Formula & Symmetry & System & Theory & Atomic volume [Å³ per atom] \\
\hline
rosiaite-type NiSb2O6 & P-31m & at 3 GPa & DFT (PBEsol) & 11.1 \\
Ba2FeH6 & Fm-3m & - & r2SCAN meta-GGA & 13.4 \\